Calculated properties

formula & symmetry & case & functional & remark & surface energy γ [J m⁻²] \\
\hline
Ag2HgGeS2Se2 (110) surface & Fmm2, No. 42 & slab thickness = 8.6 Å & r2SCAN+SOC & doubtful: it includes the strain energy of another functional's geometry & 0.49 \\
AgCuSn (110) surface & F-43m, No. 216 & slab thickness = 4.3 Å & optB86b-vdW & doubtful: it includes the strain energy of another functional's geometry & 1.00 \\
CrWCN (11-20) surface & P3m1, No. 156 & slab thickness = 5.6 Å & GGA-PBEsol & - & 3.33 \\
MgPdGa (100) surface & Pnma, No. 62 & slab thickness = 11.6 Å & MACE-MPA-0 (machine-learned potential) & - & 0.92 \\
YCuO3 (100) surface & Pnma, No. 62 & slab thickness = 6.2 Å & GGA-PBEsol & - & 1.08 \\
HfAuZn4 & P6/mmm & (11-20) surface, 8.6 Å film & HSE06 & doubtful: it includes the strain energy of another functional's geometry & 1.28 \\
GeSc2Te4 (100) surface & I-4m2, No. 119 & slab thickness = 5.8 Å & LDA & doubtful: it includes the strain energy of another functional's geometry & 0.34 \\
Sr3In4Ge2 (110) surface & C2/m, No. 12 & slab thickness = 4.3 Å & GGA-PBEsol & - & 0.72 \\